Pt<sub>2</sub>ScZn<sub>3</sub> (P6/mmm), neutral antisite Sc on the Zn sublattice, 36-site supercell, all Δμ = 0 relative to the elemental phases by HSE06 hybrid DFT (remark: doubtful: it includes the strain energy of another functional's geometry) => formation energy -0.23 eV
AlTi<sub>2</sub>Zn (P4/mmm), neutral antisite Al on the Zn sublattice, supercell size: 32 atoms by r2SCAN+D3(BJ)-ATM => density of states within about 0.4 eV of the Fermi level 0.858 states/eV per atom
Ag<sub>2</sub>CdSe<sub>2</sub>SiTe<sub>2</sub> (Fmm2), (110) facet, 12.1 Å slab by r2SCAN meta-GGA (remark: doubtful: the cells may differ in a second way, such as a distortion that only some of them made, so their differences needn't come from the stated change) => electron affinity 4.47 eV
In<sub>3</sub>Pd<sub>2</sub>Sc<sub>3</sub> (P-62m), (10-10) facet, 19.2 Å slab by HISS (remark: doubtful: it includes the strain energy of another functional's geometry) => surface energy 1.58 J/m²
Fe<sub>2</sub>NiPt (R-3m) by r2SCAN meta-GGA (remark: without LO-TO splitting) => highest zone-center phonon 262 cm⁻¹
CaGa4O7 (C2/c), W substituting for Ca, 1 in 4 by DFT-LDA (remark: doubtful: the moment doesn't fit the electron count, so bands are partly filled on this k-mesh) => net spin moment of the cell 2.936 μB, largest spin moment on one atom 2.371 μB
Ir<sub>6</sub>TaZr (P4/mmm), neutral antisite Zr on the Ir sublattice (site 1 of 2), supercell size: 32 atoms by rev-vdW-DF2 => density of states within about 0.4 eV of the Fermi level 0.575 states/eV per atom
Co<sub>3</sub>CuTaTi (R3m), neutral antisite Ti on the Ta sublattice, 24-site supercell, all Δμ = 0 relative to the elemental phases by r2SCAN meta-GGA => formation energy -0.22 eV
Sc3NiZn2 (Cmmm), (010) surface, 13.7 Å film by HSE06 hybrid DFT => work function 3.93 eV
B<sub>5</sub>GaP<sub>6</sub> (Cm), neutral antisite B on the P sublattice (site 3 of 6), supercell size: 24 atoms by GFN1-xTB (tight binding) => theoretical widest gap near the Fermi level 0.578 eV, theoretical gap between filled and empty levels 0.000 eV
Ni<sub>5</sub>Ti<sub>3</sub> (P4/mmm), (110) facet, 8.7 Å slab by DFT (PBEsol) => density of states within about 0.2 eV of the Fermi level 0.818 states/eV per atom
Au4Li2Pd (Immm) by r2SCAN+SOC (remark: doubtful: it includes the strain energy of another functional's geometry) => formation energy -0.38 eV per atom
GaMg<sub>2</sub> (P-62m) by r2SCAN+SOC (remark: doubtful: it includes the strain energy of another functional's geometry) => formation energy -0.15 eV per atom; vs measured: GaMg2 (P-62c): formation enthalpy -27.2 kJ/mol (derived from measured fusion and liquid mixing enthalpies, fusion and mixing calorimetry)
La2Au4Ga3Sb (P-4m2), neutral Ga-on-Au antisite (site 2 of 3), 30-atom cell, from the pure elements by HSE06 hybrid DFT (remark: doubtful: it includes the strain energy of another functional's geometry) => formation energy -0.01 eV
CaLa9Y2 (P4/mmm), neutral Ca interstitial, 24-atom cell, from the pure elements by SevenNet-0 (machine-learned potential) => formation energy 2.28 eV
AsIn<sub>7</sub>Sb<sub>6</sub> (I-4m2), Cd at the In position (site 2 of 4), on 1 of 14 sublattice sites by DFT-LDA (remark: doubtful: it includes the strain energy of another functional's geometry) => substitution energy 0.53 eV
MgZn2Te3 (Cmc21), neutral Mg-on-Zn antisite (site 1 of 2), 24-atom cell, from the pure elements by r2SCAN+D3(BJ)-ATM => formation energy -0.94 eV
HfMoSi<sub>8</sub>W<sub>2</sub> (Fmmm), As at the Si position (next to 1 Mo, 5 Si and 4 W), on 1 of 16 sublattice sites by r2SCAN+SOC (remark: doubtful: it includes the strain energy of another functional's geometry) => substitution energy 0.67 eV
Al<sub>3</sub>Co<sub>2</sub>Zn (P4/mmm), (110) facet, 8.1 Å slab by HSE06 hybrid DFT => density of states within about 0.2 eV of the Fermi level 0.193 states/eV per atom, spin polarisation near the Fermi level -22.38 %, largest spin moment on one atom 1.638 μB
Si<sub>2</sub>Ta<sub>2</sub>Ti (P4/mbm), (100) facet, 13.2 Å slab by r2SCAN+SOC => work function 4.31 eV
Al<sub>6</sub>AsPSb<sub>4</sub> (P1), neutral P self-interstitial, 48-site supercell, all Δμ = 0 relative to the elemental phases by LAK (remark: doubtful: it includes the strain energy of another functional's geometry) => formation energy 2.35 eV
Pd3CuAu4 (Cmmm) by HSE06 hybrid DFT => density of states within about 0.4 eV of the Fermi level 0.272 states/eV per atom
GaMg<sub>14</sub>Mn (P-6m2) by r2SCAN meta-GGA => density of states within about 0.4 eV of the Fermi level 0.386 states/eV per atom, spin polarisation near the Fermi level -17.95 %, largest spin moment on one atom 4.375 μB
BiSeSn (P3m1), Pb at the Bi position (next to 3 Bi and 3 Se), on 1 of 8 sublattice sites by HSE06 hybrid DFT (remark: doubtful: it includes the strain energy of another functional's geometry) => substitution energy 0.27 eV
LuIrAl (P-62m), (10-10) surface, 17.9 Å film by HSE06 hybrid DFT => work function 3.23 eV
In<sub>2</sub>PdY<sub>6</sub> (P-62m), neutral B in an interstitial position, supercell size: 27 atoms by r2SCAN meta-GGA => density of states within about 0.4 eV of the Fermi level 1.113 states/eV per atom
BRh<sub>6</sub>Sn<sub>4</sub> (P6<sub>3</sub>/mmc), P at the B position, on 1 of 4 sublattice sites by DFT (PBEsol) => density of states within about 0.4 eV of the Fermi level 0.301 states/eV per atom
Y3ZnGa2 (P-3m1), (10-10) surface, 4.3 Å film by HSE06 hybrid DFT => theoretical band gap 0.00 eV
BiLuO<sub>3</sub> (R3c), (11-20) facet, 5.9 Å slab by HSE06 hybrid DFT => electron affinity 1.61 eV
copper diphosphide (P2<sub>1</sub>/c), (001) facet, 6.9 Å slab by PBEsol+D3(BJ) (remark: doubtful: it includes the strain energy of another functional's geometry) => surface energy 1.81 J/m²
Co<sub>2</sub>PtRh, (100)-oriented film, ≈7-Å-thick layer by HISS (remark: doubtful) => work function 4.48 eV
Pt<sub>6</sub>SiY<sub>2</sub> (R-3m), (0001) facet, 11.5 Å slab by r2SCAN+SOC => work function 4.90 eV